Simulation summary

Calculations on P at the Si position complexed with P at the Si position in zircon (ZrSiO4) (charge 0, atom: P with 4 O at 1.53 to 1.55 Å, part of the defect) with HSE06 ΔSCF on r²SCAN geometries (remark: such values missed their lab check, which had only other elements) yield a P 2p core-level shift with respect to P_Si in the +1 charge state of -0.28 eV.